Task: estimate the r²SCAN result for an O atom (bonded to 2 Ga and 1 Zn; 2.56 Å from the defect) at interstitial H (charge +1; as a hydroxyl; nearest metals Ga at 2.3 Å, Ga at 2.7 Å, In at 2.8 Å, Zn at 2.9 Å and In at 3.0 Å) in InGaZnO4 quenched into the amorphous state at 3 K ps⁻¹ (remark: not checked against measurements; a learned potential made the glass; includes a lasting rearrangement of the glass; without the cell's charged background, about 0.2 eV higher per unit of positive charge; with the core hole its sign may differ).
Answer: initial-state ΔBE(O 1s) vs. the O mean in the defect-free film 0.07 eV and defect-induced initial-state shift in the O 1s binding energy of the same atom -0.12 eV